compound	case	functional	remark	result
acid hydrolysis of the Si–N bond in the silicon nitride cluster model SiF3-NHSiF3 by H3O⁺ in aqueous solution	microsolvated by 3 extra waters, 1 mol/L etchant, associative route	ωB97M-V/SMD//B3LYP-D4	this method missed its lab check; probably too high, as the hydronium must stay beside the bond	ΔE_elec of the adduct intermediate Int3 vs. separated reactants -53.6 kJ/mol; E_elec rel. to isolated reactants (TS4, Si-N breaking) -45.4 kJ/mol; product complex (PC) electronic energy relative to infinitely separated reactants -55.6 kJ/mol
the aqueous cleavage of the Hf-O bond of Hf(OH)2F-OHf(OH)3 (a cluster model of HfO2) by H2O2 (keeping its O-O bond)	3 further explicit waters, etchant at 1 mol/L, a path on which the metal first binds the new group	ωB97M-V/SMD//B3LYP-D4	this method missed its lab check; includes the metal's uptake of water; the metal may hold too few waters; forms with a further bridge, which can be much lower, were left out	ΔE_elec of I3 relative to the reactant asymptote, bond intact and a new group other than water on the metal -202.3 kJ/mol; E_elec rel. to isolated reactants (TS4, Hf-O breaking) -134.4 kJ/mol; product complex (PC) electronic energy relative to infinitely separated reactants -151.1 kJ/mol
aqueous cleavage of the Si-Si bond of SiH2(NH2)-SiH3 (a cluster model of silicon-rich nitride) by F⁻	microsolvated by 3 extra waters, 1 mol/L etchant, associative route	ωB97M-V/SMD//B3LYP-D4	this method missed its lab check	ΔE_elec of the adduct intermediate Int3 vs. separated reactants -55.6 kJ/mol; electronic energy of the fourth transition state relative to the separated reactants (Si-Si breaks) -34.4 kJ/mol; electronic energy of the fourth intermediate relative to the separated reactants (with the bond broken and a new group on the center) -69.6 kJ/mol; E(TS5) − E(separated reactants), H transfer -42.4 kJ/mol; product complex (PC) electronic energy relative to infinitely separated reactants -139.5 kJ/mol
aqueous-phase Si-N cleavage by HF + H3PO4 in Si(NH2)(OH)2-NHSiH3 (SiN cluster model)	3 more waters included explicitly, 1 mol dm⁻³ etchant with its components already associated, proceeds associatively	ωB97M-V/SMD//B3LYP-D4	this method missed its lab check	ΔE_elec of the adduct intermediate Int3 vs. separated reactants -159.6 kJ/mol; TS4 (3-fold H transfer) ΔEel vs. infinitely separated reactants -102.8 kJ/mol; electronic energy change from the separate reactants to the fourth intermediate (adduct) -106.5 kJ/mol; electronic energy of the fifth transition state (Si–O bond breaking) relative to the isolated reactants -91.1 kJ/mol; electronic energy of INT5 (adduct) relative to the isolated reactants -146.1 kJ/mol; product complex (PC) electronic energy relative to infinitely separated reactants -174.0 kJ/mol
wet-etch step in which HF in water breaks the Si-N bond of the SiCN cluster model SiF3-N(CH3)2	microsolvated by 3 extra waters, 1 mol/L etchant, associative route	ωB97M-V/SMD//B3LYP-D4	this method missed its lab check	ΔE_elec of the adduct intermediate Int3 vs. separated reactants -162.8 kJ/mol; product complex (PC) electronic energy relative to infinitely separated reactants -186.2 kJ/mol
neutral Si–O bond hydrolysis in Si(OSiH3)F2–OSiH3 (SiO2 cluster model) in water	model with 4 extra explicit waters, reacting associatively in pure water	ωB97M-V/SMD//B3LYP-D4	this method missed its lab check	ΔE_elec of the adduct intermediate Int3 vs. separated reactants -27.5 kJ/mol; E_elec rel. to isolated reactants (TS4, Si-O breaking) -20.4 kJ/mol; product complex (PC) electronic energy relative to infinitely separated reactants -30.0 kJ/mol
the aqueous cleavage of the Ge-O bond of GeF3-OSi(OH)3 (a cluster model of a silicate of Ge) by acid hydrolysis with H3O⁺	3 further explicit waters, etchant at 1 mol/L, associative path	ωB97M-V/SMD//B3LYP-D4	this method missed its lab check	ΔE_elec of the adduct intermediate Int3 vs. separated reactants -81.0 kJ/mol; electronic energy of the fourth transition state relative to the separated reactants (Ge-O breaks and 2 H transfers) -45.4 kJ/mol; product complex (PC) electronic energy relative to infinitely separated reactants -93.2 kJ/mol